Computed values

| Formula | System | Functional | Remark | Activation barrier [eV] | Reverse barrier (from the adsorbed products) [eV] |
|---|---|---|---|---|---|
| Ni(111) with 1.2 Cl/nm² on the terrace | etch step *NiCl + *Cl → NiCl2(g) (the Ni is an adatom, and takes Cl from the terrace), 0.83 nm² cell | r²SCAN+rVV10 | not checked against measurements; a higher saddle may lie on the way | 0.18 | 0.24 |
| clean w-ZnO(10-10) | etch step *OH + *OH → *O + H2O(g) (H2O forming from OH and a neighbouring OH; once the site has reacted with 2 HF), 1.34 nm² cell | r²SCAN+rVV10 | not checked against measurements; the initial surface may have a lower form | 1.78 | 1.20 |